r2SCAN+rVV10 run on SiO2 layer on Si0.75Ge0.25(001) strained to match silicon in-plane, Si dangling bond (backed by two Si and one Ge, a centre of the Pb family) near the interface, 0.9 Å into the Si0.75Ge0.25 from interface 1, total charge 0, reaction: Si-F + H2O → Si-OH + HF (remark: one path at one site in one model; not checked against measurements) finished: E(TS) w.r.t. isolated passivated site (q = 0) + gas-phase H2O = 0.64 eV, E_final − [E(isolated neutral passivated site) + E(H2O, gas)] = -0.29 eV
HSE06 at r2SCAN's lattice run on hafnium zirconate (Pc), W_Hf–O_i pair, polar o-phase, alternating Hf/Zr (001) layers, q = 0, 3-coordinate O site, defect point group C1 finished: bond length r(O–W) in the defect centre = 1.812 Å
HSE06 on r2SCAN+rVV10 geometries run on antipolar o-HfO2 (Pbca) with 6.25% of cation sites occupied by Ba and 6.25% by W, no applied stress, one SQS realization with cell contents Hf28Ba2W2O64 (remark: not checked against measurements) finished: highest occupied state relative to that of the ferroelectric Pca2_1 phase (anion alignment) = 0.21 eV, anion-aligned conduction band edge, with the polar Pca21 phase's conduction band edge as zero = -0.16 eV
LAK on r2SCAN geometries run on amorphous oxide of In and Ga in the atomic ratio 1:2, Ga atom (neighbours O at 1.89, 1.89, 1.91, 2.00 and 2.07 Å; nearest metal Ga at 3.08 Å; 2.56 Å from the defect) at interstitial H (charge +1; as a hydroxyl; nearest metals Ga at 2.3 Å, Ga at 2.5 Å, Ga at 2.6 Å, In at 2.8 Å and In at 2.9 Å) (remark: such values missed their lab check; a learned potential made the glass) finished: ⁷¹Ga C_Q = 34.7 MHz, EFG asymmetry parameter η = 0.34
DFT (r2SCAN) run on interfacial Ag in the Mo(110)/N-TiN(111) coincidence interface (N-terminated TiN), most compressed Mo site substituted (one solute per 0.98 nm²), 14:13 commensurate cells, misorientation 0.8°, TiN strains 0.2% and -2.7% (remark: not checked against measurements; an idealized interface, with no sites tried inside the TiN) finished: solute binding energy relative to a substitutional site in bulk Mo, negative if bound = 0.44 eV
HSE06 on r2SCAN+rVV10 geometries run on polar orthorhombic (Pca21) Hf0.5Zr0.5O2, (011) film at 0% biaxial strain, one quasi-random Hf16Zr16O64 cell, uniform polarization reversal with oxygen crossing the cation planes, through Pbcm finished: computed Eg (at the transition state) = 5.72 eV
DFT (r2SCAN) run on amorphous InGaZnO_x (In/Ga/Zn molar ratio 5/1/6), Zn atom (bonded to 3 O and 1 H; to 4 O without the defect; 1.72 Å from the defect) at an O vacancy with one H 3.2 Å away (charge -1; as H on metal; the missing O was bonded to 1 In, 1 Ga and 1 Zn; the metals nearest to the vacant site are In at 1.7 Å, In at 2.0 Å, In at 2.3 Å, Zn at 2.3 Å and Zn at 3.7 Å) (remark: such values missed their lab check; a learned potential made the glass; the structure isn't a minimum in HSE06; metals trap two of the electrons, and in HSE06 such forms are almost never as stable as charge +1) finished: ⁶⁷Zn quadrupolar coupling constant C_Q = 33.5 MHz, EFG asymmetry parameter η = 0.24
DFT (r2SCAN) run on CoFe (Pm-3m), in tension along [110], other stresses relaxed (remark: past the first instability in PBEsol) finished: true stress at 15% tensile strain = 34.8 GPa, true stress at 17.5% tensile strain = 37.7 GPa, true stress at 20% tensile strain = 39.8 GPa, true stress at 22.5% tensile strain = 41.1 GPa, true stress at 25% tensile strain = 39.6 GPa
DFT (r2SCAN) run on cobalt monoaluminide (Pm-3m), fully relaxed (123)[11-1] shear deformation (remark: not checked against measurements; run without spin, though a magnetic state lies lower at the highest stress) finished: engineering shear strain γm corresponding to the stress maximum = 24.5 %
r2SCAN + Landauer transport run on Mn in place of Si at the (113) twin boundary in C54-phase TiSi2, 2.79 solute atoms nm⁻², cell setting with a shortest and c longest (remark: this method missed its lab check on pure metals' clean boundaries; the solute changed the boundary's structure; may not be converged) finished: RA_doped − RA_clean = 0.28 fΩ m², areal resistance = 1.96 fΩ m², average probability of electron reflection = 54.0 %, ballistic Landauer conductance per unit area = 0.2760 ×10¹⁵ S/m²
hybrid DFT (HSE06) run on (001)Si/Al2O3 structure, Al atom (bonded to 3 O at 1.79 to 1.81 Å and 1 Al at 2.46 Å; 1.6 Å from the defect's centre; 6.9 Å into the amorphous Al2O3 from the other interface) at an O vacancy (charge 0; 6.7 Å into the amorphous Al2O3 from the interface) in a stack (remark: one small model of the interface; includes a wider rearrangement of the stack) finished: IAO atomic charge of aluminum in the electronic ground state = 0.94 e
DD-PBE0 on HSE06 geometries run on cubic yttrium sesquioxide, Ca_Y–Ca_Y pair, charge -1, spin 1/2, on the Y site with 6 O at a mean 2.28 Å and the Y site with 6 O at a mean 2.28 Å, about C1 symmetry, nucleus: Ca with 6 O at 2.30 to 2.49 Å, part of the defect, 2.49 Å from the atom with the most spin (remark: this charge is never the stable one) finished: ⁴³Ca nuclear quadrupole coupling constant = -4.08 MHz, spin-up minus spin-down electron count in the atom's Voronoi cell = -0.003 electrons
DFT (r2SCAN) run on 3C-SiC (F-43m) with Ti on 6.25% of the Si sites (3.0×10²¹ cm⁻³), periodic array of neutral dopants, at the undoped r2SCAN lattice, no spin-orbit coupling (remark: not checked against measurements) finished: energy of the lowest split conduction-band-edge level in the doped crystal relative to the undoped edge = -2.688 eV, spectral weight of the lowest level formed by splitting of the conduction band edge Ec = 8 %, doping-induced shift of the second-lowest level of the split conduction band edge = 0.025 eV, spectral weight of the first excited sublevel of the split conduction band minimum (CBM) = 84 %
PBEsol on r2SCAN geometries run on Ni2Si (Pnma), Bi migration by the vacancy mechanism, starting from Bi on Ni's site and a vacancy of Ni, whose lowest pair has Bi moved to Si's site, axes b < a < c (remark: the same calculation in r2SCAN missed its lab check; an upper bound) finished: diffusion activation energy at constant vacancy concentration = 0.74 eV
rev-vdW-DF2 run on clean Pd(111) single-crystal surface, ordered monolayer of the amine C10H6F17N (R-NH2 → RNH2*, R = 1H,1H,2H,2H-perfluorodecyl), grafting density 3.81 molecules/nm², 1 per simulation cell (remark: this kind of calculation missed its lab check; r2SCAN+rVV10's magnetism here may be an artefact) finished: d_SAM (top uncoated-surface atom to top adsorbate atom, excl. H) = 14.2 Å
transition-state theory on r2SCAN+rVV10 run on a-LaAlO3, reaction Al-O + CH3OH → Al-OCH3 + H-O of one molecule with one Al-O bond, one representative bond, r = 1.75 Å, attacked atom Al (neighbors O ×4), leaving atom O (neighbors Al ×2, La ×2, angles to the bond 85°/121°/126°) (remark: not checked against measurements; a learned potential made the glass; other bonds change too; may be several orders of magnitude too high; the search is unsure in glasses with a metal; the attacked bond doesn't fully break; a higher saddle may lie on the way; no tunnelling or back reaction) finished: log10 of the number of reactions per bond per second at 25 °C when equilibrated with the gas at 1 bar = -49.5
rev-vdW-DF2 run on bare (1-102) surface of α-Al2O3, ordered monolayer of the phosphonic acid C10H6F17O3P (R-PO(OH)2 → RPO3H* + H*, R = 1H,1H,2H,2H-perfluorodecyl, H* on a surface anion), grafting density 3.08 molecules/nm², 3 per simulation cell (remark: not checked against measurements; protons moved, so the layer isn't quite the equation's product) finished: average reaction energy per adsorbate (uncoated surface and gas as reference, negative = favourable) = -4.62 eV, reaction energy per unit area relative to the uncoated surface and gas-phase molecules (negative = favorable) = -14.2 eV/nm²
rev-vdW-DF2//r2SCAN+rVV10 run on GaN(000-1) with adsorbed H, reaction B(C2H5)3(g) + H* → B(C2H5)2* + C2H6(g) (exchange with a surface group; the molecule's C atom bonds to the surface group's H atom, and the rest of the molecule stays on the surface) at a surface N atom, 0.75 ML H coverage, 1.05 nm² surface cell (remark: not checked against measurements) finished: activation barrier from the adsorbed state = 2.12 eV, saddle-point energy relative to the separated reactants = 1.52 eV, backward barrier from the adsorbed products = 2.70 eV, effective energy barrier including the desorption step (largest climb from any state to any later state) = 2.12 eV
HSE06 on r2SCAN geometries run on amorphous oxide of Ga and Zn in the atomic ratio 2:1, Ga atom (bonded to 4 O; 3.03 Å from the defect) at interstitial H (charge -1; as a hydroxyl; nearest metals Ga at 2.4 Å, Zn at 2.4 Å, Zn at 2.5 Å, Ga at 3.0 Å and Ga at 3.4 Å) (remark: such values missed their lab check; a learned potential made the glass; metals trap two of the electrons; includes a lasting rearrangement of the glass) finished: ⁷¹Ga C_Q = -10.6 MHz
RPBE run on a single Zn adatom on Fe(100) finished: nearest Fe neighbor distance at the minimum-energy binding site = 2.56 Å, perpendicular height over the clean surface's highest atom, in the most favorable site = 1.40 Å, q_Bader at the most stable adsorption site = -0.14 e, adatom spin moment magnitude (Hirshfeld) at the preferred adsorption site = 0.13 μB
r2SCAN with a full core hole run on amorphous oxide of In and Ga in the atomic ratio 1:5, mean spectrum of 8 random O atoms, defect-free, melt-quenched sample 6, broadened by 1 eV, energy scale aligned to the experimental peak of ZnO (remark: such values missed their lab check; a learned potential made the glass) finished: O K-edge XANES onset energy at σ = 0.25 Mb = 532.70 eV, normalized first moment of the O K-edge XAS spectrum over 528–548 eV = 538.70 eV, oxygen K-shell absorption peak energy Ep (only peak) = 534.6 eV
optB86b-vdW on r2SCAN geometries run on rhodium monosilicide (Pnma), V_Si^{×} (remark: not checked against measurements) finished: formation energy referenced to bulk Si = 3.06 eV
rev-vdW-DF2 run on SiH2I on Ni/Si-terminated NiSi(111) with 2.6 preadsorbed PF3 per nm², slab area 1.16 × 10⁻¹⁴ cm² per cell finished: net QTAIM charge on the adsorbate = 0.01 e, work function shift upon adsorption = -0.20 eV, maximum harmonic vibrational wavenumber of the adsorbate = 2174 cm⁻¹
harmonic transition-state theory on r2SCAN+rVV10//rev-vdW-DF2 run on the reaction CpH* → (Cp)* + H* on Al-terminated Ni2Al3(10-11) (remark: the same calculation in rev-vdW-DF2 missed its lab check on barriers) finished: log10 kf(200 °C) in s⁻¹ = 6.1, log10 kf(300 °C) in s⁻¹ = 7.4, log10 kf(400 °C) in s⁻¹ = 8.3, log₁₀(k_−1/s⁻¹), reverse step, per site with θ = 1 for each reacting adsorbate, T = 300 °C = 5.1, log₁₀ of the surface reaction probability per collision from the gas phase at 300 °C = 0.0
DFT (LDA) run on anti-aligned MgCl2-on-HfS2 bilayer under in-plane interlayer translation from the AbC AcB to the AbC BaC registry, anion positions in capital letters, lowest plane first, strained to remove the lattice mismatch (remark: not checked against measurements; the LDA lacks long-range dispersion) finished: areal interlayer binding energy of the AbC AcB stacked bilayer = 8.35 meV/Å²
r2SCAN+rVV10 run on bare β-Ga2O3(010), ligand transfer O* + NbCl5 → O-NbCl4* + Cl*, which hands Cl to a top Ga atom (originally bonded to 3 O), 1.37 nm² cell (remark: includes a rearrangement of the surface; the surface is metastable, as it has a lower form) finished: zero-point correction to ΔEr, infinitely separated reactants to product = 0.04 eV
rev-vdW-DF2 on r2SCAN+rVV10 geometries run on one Ca atom on suspended single-layer 1H-MoSe2 with a vacancy cluster of one Mo plus its six nearest-neighbour Se atoms (remark: the same calculation in r2SCAN+rVV10 missed its lab check; the empty opening is metastable) finished: E_sheet + E_free atom − E_sheet+atom at the most stable site = 5.02 eV, transition-state energy for penetration relative to the free atom = -4.81 eV, energy of the lowest-energy site referenced to the adatom on the pristine sheet = -4.00 eV, energy of the penetration transition state referenced to the adatom on the pristine sheet = -3.79 eV
harmonic transition-state theory on r2SCAN+rVV10//rev-vdW-DF2 run on reaction HCOOH* → HCO* + OH* on Ir(111) precovered with 1.9 hfac per nm², 1.61 nm² cell, hfac: hexafluoroacetylacetonate (remark: the same calculation in rev-vdW-DF2 missed its lab check on clean surfaces' barriers; the layer rearranges into a higher form than its reference, and a lower one may exist) finished: log₁₀(k_−1/s⁻¹), reverse step, per site with θ = 1 for each reacting adsorbate, T = 300 °C = 9.1
PBE0-D3(BJ)//ωB97X-D3(BJ) run on e⁻ + CoCl2(OC4H8) → [CoCl(OC4H8)]⁺ + Cl⁻ + e⁻ in the gas phase, thf: tetrahydrofuran (remark: not checked against measurements) finished: Eth (thermochemical, 0 K) = 7.15 eV
LC-ωPBE run on near-interface trivalent silicon (two Si back bonds, one O back bond), HfSiO4 on Si(001), 0.6 Å into the Si from interface 2, the lower (001) face of Si against HfSiO4, total charge 0, reaction: Si• + HCl → Si-Cl + H (remark: one path at one site in one model; an end point may not be fully relaxed; not checked against measurements) finished: reaction energy for infinitely separated reactants and products = 0.75 eV
RPBE//r2SCAN+rVV10 run on HfF4(100), reaction Hf* + 4 F* + 2 N2H4(g) → Hf vacancy + HfF4(N2H4)2(g) at a top Hf atom (originally bonded to 6 F), 1.52 nm² cell (remark: not checked against measurements) finished: overall reaction energy per removed atom = -0.52 eV
HSE06 ΔSCF on r2SCAN+rVV10 geometries run on hydroxylated anatase TiO2(001) at a terminal OH coverage of 4.7 nm⁻², Ti atom (in C11H19O2Ti; bonded to 2 O and 5 C, and to O of the surface) of the adsorbed product of the step O-Ti(C5Me5)(OMe)2* + H2O → O-Ti(C5Me5)(OH)(OMe)* + MeOH (earlier: Ti(C5Me5)(OMe)3 binds at O-H and loses OMe as MeOH), coverage 0.78 × 10¹⁴ cm⁻² (remark: its lab check passed, but had no case like this; the real surface's full reconstruction is left out; its calibration, in a metal, may not carry over; the product may have lower forms; less sure for a transition metal in a compound) finished: Ti 2p3/2 binding energy (referenced to the vacuum level of the adsorbate-free surface, calibrated to one measured line) = 462.46 eV